Compound & Case & Theory & Remark & E_A (Arrhenius) for volatile product desorption at 250 °C [eV] & log10(A_des / s⁻¹) for the gaseous product at 250 °C & log10 of the desorption rate constant of the gaseous product in s⁻¹ at 250 °C \\
\hline
OH-terminated amorphous SiO2 (4.1 OH nm⁻²) & reaction O-H* + Ru(acac)2(CO)2 → O-Ru(acac)(CO)2* + Hacac (Ru(acac)2(CO)2 = bis(acetylacetonato)dicarbonylruthenium) at a full inhibitor layer of (dimethylamino)trimethylsilane (bound by SiMe3(NMe2) + H* → SiC3H9* + C2H7N; 2.8 per nm²), less one molecule per cell,, at a gas pressure of 10 Pa, in a 1.45 nm² simulation cell & transition-state theory on r²SCAN+rVV10 & not checked against measurements; one patch of a glass that a learned potential made; the slab has a lower form; with estimated vibrations & 0.78 & 18.9 & 11.3 \\